HSE06 ΔSCF on r²SCAN+rVV10 geometries run on bare Ge(100) in the p(2×2) buckled-dimer reconstruction, surface Ge atom (bonded to 3 Ge, and to C of the adsorbate; 0.4 Å below the adsorbate-free surface's top heavy atom) beside reacted AlMe3 (split into C2H6Al (on Ge) and CH3 (on Ge)), coverage 0.78 per nm² (remark: its lab check passed, but had no case like this; a 3p hole stands in for the 3d one; other products may be lower) finished: core-level Ge 3d5/2 binding energy (from the vacuum level of the adsorbate-free surface, calibrated to one measured line) = 33.79 eV, core-level Ge 3d5/2 binding-energy shift (relative to the substrate's own line) = -0.03 eV
PBEsol ΔSCF on r²SCAN+rVV10 geometries run on Si₀.₅Ge₀.₅(100) with OH and H coadsorbed at the Si and Ge sites, respectively, of every dimer, on alternate sides of the row, surface Ge atom (bonded to 2 Si and Ge, and to O of the adsorbate; 3.0 Å below the adsorbate-free surface's top heavy atom) beside reacted MoO2Cl2 (split into Cl2MoO (on Ge and H) and O (on Ge and Si)), coverage 0.82 per nm² (remark: its lab check passed, but had no case like this; one random arrangement of the alloy; a 3p hole stands in for the 3d one; other products may be lower) finished: core-level Ge 3d5/2 binding energy (from the vacuum level of the adsorbate-free surface, calibrated to one measured line) = 34.05 eV, core-level Ge 3d5/2 binding-energy shift (relative to the substrate's own line) = 0.68 eV
r²SCAN ΔSCF on r²SCAN+rVV10 geometries run on gaseous digermane (Ge2H6), Ge atom (bonded to 3 H and Ge; one of 2 alike), isolated molecule (remark: a 3p hole stands in for the 3d one) finished: core-level Ge 3d5/2 binding energy (from the vacuum level, calibrated to one measured line) = 36.37 eV, core-level Ge 3d5/2 binding-energy shift (relative to Ge bonded to 4 H in gaseous GeH4) = -0.48 eV, initial-state part of the Ge 3d5/2 shift (relative to Ge bonded to 4 H in gaseous GeH4) = 0.05 eV, final-state (screening) part of the Ge 3d5/2 shift (relative to Ge bonded to 4 H in gaseous GeH4) = -0.53 eV
r²SCAN ΔSCF on r²SCAN+rVV10 geometries run on bare r-GeO₂(110) (rutile phase), surface Ge atom (bonded to 5 O; 1.5 Å below the surface's top heavy atom; one of 6 alike) (remark: its lab check passed, but had no case like this; a 3p hole stands in for the 3d one; less sure, as electrons probably drifted into a level that the hole pulls down) finished: core-level Ge 3d5/2 binding energy (from the vacuum level, calibrated to one measured line) = 39.19 eV, core-level Ge 3d5/2 binding-energy shift (relative to the substrate's own line) = 0.66 eV, final-state (screening) part of the Ge 3d5/2 shift (relative to the substrate's own line) = 0.18 eV
PBEsol ΔSCF on r²SCAN+rVV10 geometries run on bare Cu(111) slab, Ge atom (bonded to 2 H, and to 3 Cu of the surface) of intact adsorbed GeH2, coverage 1.14 per nm² (remark: its lab check passed, but had no case like this; a 3p hole stands in for the 3d one; at best metastable, as a reacted form is lower) finished: core-level Ge 3d5/2 binding energy (from the Fermi level, calibrated to one measured line) = 28.71 eV
PBEsol ΔSCF on r²SCAN+rVV10 geometries run on Ir(111), with a quarter layer of O in fcc hollows (2×2), Ge atom (in ClGe; bonded to Cl, and to 3 Ir of the surface) of reacted GeCl4 (split into ClGe (on Ir) and 3 × Cl (on Ir)), coverage 0.98 per nm² (remark: its lab check passed, but had no case like this; a 3p hole stands in for the 3d one; other products may be lower) finished: core-level Ge 3d5/2 binding energy (from the Fermi level, calibrated to one measured line) = 29.63 eV